{"compound": "MgZn7", "space_group": "Fm-3m", "method": "r2SCAN meta-GGA", "Zn 3d electron count per atom (filled states)": 10, "band center ε_3d − E_F of occupied Zn states [eV]": -7.81}
{"compound": "HfOS", "space_group": "P4/nmm", "method": "r2SCAN meta-GGA", "Hf 5d electron count per atom (filled states)": 1.9, "barycentre of the filled part of the Hf 5d band referenced to the valence band edge E_v [eV]": -4.06, "O 2p electron count per atom (filled states)": 4.9, "barycentre of the filled part of the O 2p band referenced to the valence band edge E_v [eV]": -4.57, "S 3p electron count per atom (filled states)": 4.6, "barycentre of the filled part of the S 3p band referenced to the valence band edge E_v [eV]": -2.75}
{"compound": "CuSi", "space_group": "Pnma", "method": "r2SCAN meta-GGA", "Cu 3d electron count per atom (filled states)": 9.7, "band center ε_3d − E_F of occupied Cu states [eV]": -3.81, "Si 3p electron count per atom (filled states)": 3.1, "band center ε_3p − E_F of occupied Si states [eV]": -4.52}
{"compound": "Ca6Pt2N", "space_group": "P21/c", "method": "r2SCAN meta-GGA", "Pt 5d electron count per atom (filled states)": 9.6, "band center ε_5d − E_F of occupied Pt states [eV]": -2.85, "N 2p electron count per atom (filled states)": 4.9, "band center ε_2p − E_F of occupied N states [eV]": -2.33}
{"compound": "Sr2Mg4InGe3", "space_group": "P-4m2", "method": "r2SCAN meta-GGA", "In 5s electron count per atom (filled states)": 1.5, "band center ε_5s − E_F of occupied In states [eV]": -5.30, "In 5p electron count per atom (filled states)": 2.8, "band center ε_5p − E_F of occupied In states [eV]": -2.18, "Ge 4s electron count per atom (filled states)": 1.7, "band center ε_4s − E_F of occupied Ge states [eV]": -8.18}
{"compound": "Y3Zn9In2", "space_group": "Immm", "method": "r2SCAN meta-GGA", "Y 4d electron count per atom (filled states)": 2.6, "band center ε_4d − E_F of occupied Y states [eV]": -1.99, "Zn 3d electron count per atom (filled states)": 10, "band center ε_3d − E_F of occupied Zn states [eV]": -7.45, "In 5s electron count per atom (filled states)": 1.4, "band center ε_5s − E_F of occupied In states [eV]": -6.11}
{"compound": "PtAu2Sn2Sb2", "space_group": "C2/m", "method": "r2SCAN meta-GGA", "Pt 5d electron count per atom (filled states)": 9.0, "band center ε_5d − E_F of occupied Pt states [eV]": -3.97, "Au 5d electron count per atom (filled states)": 9.6, "band center ε_5d − E_F of occupied Au states [eV]": -5.24, "Sn 5s electron count per atom (filled states)": 1.7, "band center ε_5s − E_F of occupied Sn states [eV]": -7.23}
{"compound": "BiCuP2Se6", "space_group": "P-31c", "method": "r²SCAN+rVV10", "Se 4p electron count per atom (filled states)": 4.4, "barycentre of the filled part of the Se 4p band referenced to the valence band edge E_v [eV]": -3.34}
{"compound": "Ba3Pt4Ga2", "space_group": "C2/m", "method": "r2SCAN meta-GGA", "Ba 5p electron count per atom (filled states)": 6.0, "band center ε_5p − E_F of occupied Ba states [eV]": -13.72, "Pt 5d electron count per atom (filled states)": 9.2, "band center ε_5d − E_F of occupied Pt states [eV]": -2.97, "Ga 4s electron count per atom (filled states)": 1.4, "band center ε_4s − E_F of occupied Ga states [eV]": -6.59}
{"compound": "MnCoAlB2", "space_group": "Amm2", "method": "r2SCAN meta-GGA", "Mn 3d electron count per atom (filled states)": 5.9, "band center ε_3d − E_F of occupied Mn states [eV]": -2.58, "Co 3d electron count per atom (filled states)": 7.9, "band center ε_3d − E_F of occupied Co states [eV]": -2.42, "Al 3p electron count per atom (filled states)": 2.2, "band center ε_3p − E_F of occupied Al states [eV]": -4.77}
{"compound": "Ba2CaPd3Sb4", "space_group": "P-4m2", "method": "r²SCAN+rVV10", "Sb 5p electron count per atom (filled states)": 4.0, "band center ε_5p − E_F of occupied Sb states [eV]": -2.51}
{"compound": "C36H30Ge2O2", "space_group": "P-1", "method": "r²SCAN+rVV10", "Ge 4s electron count per atom (filled states)": 0.9, "barycentre of the filled part of the Ge 4s band referenced to the valence band edge E_v [eV]": -8.64, "Ge 4p electron count per atom (filled states)": 1.6, "barycentre of the filled part of the Ge 4p band referenced to the valence band edge E_v [eV]": -3.57, "H 1s electron count per atom (filled states)": 0.7, "barycentre of the filled part of the H 1s band referenced to the valence band edge E_v [eV]": -5.63}
{"compound": "TlCoNpS3", "space_group": "Cmcm", "method": "r2SCAN meta-GGA", "Tl 6s electron count per atom (filled states)": 1.9, "barycentre of the filled part of the Tl 6s band referenced to the valence band edge E_v [eV]": -5.05, "Tl 6p electron count per atom (filled states)": 0.8, "Co 3d electron count per atom (filled states)": 7.6, "barycentre of the filled part of the Co 3d band referenced to the valence band edge E_v [eV]": -2.15, "Np 6d electron count per atom (filled states)": 2.4}
{"compound": "Rb2Au2Pb", "space_group": "C2/c", "method": "r2SCAN meta-GGA", "Rb 4p electron count per atom (filled states)": 6.0, "band center ε_4p − E_F of occupied Rb states [eV]": -12.51, "Au 5d electron count per atom (filled states)": 9.8, "band center ε_5d − E_F of occupied Au states [eV]": -4.10, "Pb 6s electron count per atom (filled states)": 1.8, "band center ε_6s − E_F of occupied Pb states [eV]": -8.46}
{"compound": "V4WMn", "space_group": "P2/m", "method": "r2SCAN meta-GGA", "V 3d electron count per atom (filled states)": 4.0, "band center ε_3d − E_F of occupied V states [eV]": -1.44, "W 5d electron count per atom (filled states)": 5.1, "band center ε_5d − E_F of occupied W states [eV]": -2.37, "Mn 3d electron count per atom (filled states)": 5.8, "band center ε_3d − E_F of occupied Mn states [eV]": -2.26}
{"compound": "La4Cu4O4SeS3", "space_group": "P4mm", "method": "r2SCAN meta-GGA", "O 2p electron count per atom (filled states)": 4.6, "barycentre of the filled part of the O 2p band referenced to the valence band edge E_v [eV]": -3.46, "Se 4p electron count per atom (filled states)": 4.8, "barycentre of the filled part of the Se 4p band referenced to the valence band edge E_v [eV]": -3.34, "S 3p electron count per atom (filled states)": 4.9, "barycentre of the filled part of the S 3p band referenced to the valence band edge E_v [eV]": -3.85}
{"compound": "YCoPdSi2", "space_group": "I-4m2", "method": "r2SCAN meta-GGA", "Y 4d electron count per atom (filled states)": 2.2, "band center ε_4d − E_F of occupied Y states [eV]": -2.73, "Co 3d electron count per atom (filled states)": 7.9, "band center ε_3d − E_F of occupied Co states [eV]": -2.20, "Pd 4d electron count per atom (filled states)": 9.2, "band center ε_4d − E_F of occupied Pd states [eV]": -4.44}
{"compound": "NiAu2AlO6", "space_group": "C2/c", "method": "r²SCAN+U", "O 2p electron count per atom (filled states)": 5.0, "barycentre of the filled part of the O 2p band referenced to the valence band edge E_v [eV]": -3.51}
{"compound": "Sc4RhGa12", "space_group": "Im-3m", "method": "r2SCAN meta-GGA", "Ga 4p electron count per atom (filled states)": 2.1, "band center ε_4p − E_F of occupied Ga states [eV]": -3.72}
{"compound": "Yb2MgOsO6", "space_group": "R-3", "method": "r2SCAN meta-GGA", "O 2p electron count per atom (filled states)": 5.0, "barycentre of the filled part of the O 2p band referenced to the valence band edge E_v [eV]": -4.58}
{"compound": "V12Co3Ni", "space_group": "Pmmm", "method": "r2SCAN meta-GGA", "V 3d electron count per atom (filled states)": 4.0, "band center ε_3d − E_F of occupied V states [eV]": -1.97, "Co 3d electron count per atom (filled states)": 7.8, "band center ε_3d − E_F of occupied Co states [eV]": -2.37, "Ni 3d electron count per atom (filled states)": 8.7, "band center ε_3d − E_F of occupied Ni states [eV]": -2.86}
{"compound": "Ti3CuAl2N", "space_group": "Fd-3m", "method": "r2SCAN meta-GGA", "Ti 3d electron count per atom (filled states)": 2.8, "band center ε_3d − E_F of occupied Ti states [eV]": -1.87, "Cu 3d electron count per atom (filled states)": 9.7, "band center ε_3d − E_F of occupied Cu states [eV]": -4.02, "Al 3p electron count per atom (filled states)": 2.6, "band center ε_3p − E_F of occupied Al states [eV]": -3.23}
{"compound": "Au7GaAl2", "space_group": "C2/c", "method": "r2SCAN meta-GGA", "Au 5d electron count per atom (filled states)": 9.7, "band center ε_5d − E_F of occupied Au states [eV]": -5.03, "Ga 4s electron count per atom (filled states)": 1.3, "band center ε_4s − E_F of occupied Ga states [eV]": -7.27, "Ga 4p electron count per atom (filled states)": 2.5, "band center ε_4p − E_F of occupied Ga states [eV]": -4.39}
{"compound": "Pd2CuAs", "space_group": "Fm-3m", "method": "r2SCAN meta-GGA", "As 4p electron count per atom (filled states)": 3.5, "band center ε_4p − E_F of occupied As states [eV]": -4.74}